Computed values

| formula | space group | theory | computed bandgap energy [eV] |
|---|---|---|---|
| Ca₄SeTe₃ | Cmmm | HSE06 hybrid DFT | 2.33 |